Computed values

bare a-InGaZnO4, surface Zn atom (bonded to 3 O, and to N of the adsorbate; 1.4 Å below the adsorbate-free surface's top heavy atom) beside intact adsorbed Ta(NMe2)5, coverage 0.86 per nm²
functional: PBEsol ΔSCF on r2SCAN+rVV10 geometries
remark: its lab check passed, but had no case like this; one small patch, and a learned potential made the glass; partly dissociated, with a bond stretched by over 18%; at best metastable, as a reacted form is lower; a bond of the surface opens
core-level Zn 2p3/2 binding-energy shift (relative to the substrate's own line): -0.26 eV